According to MACE-MPA-0 (machine-learned potential), NaLiClBr in R3m (at 0.5 GPa) has an atomic volume of 21.7 Å^3/atom.

At the HSEsol level, monoclinic manganese(II) bromide in C2/m, #12 (+1.6% (001) biaxial strain, out-of-plane dimension fixed) shows a net spin moment of 0.00 μ_B/atom.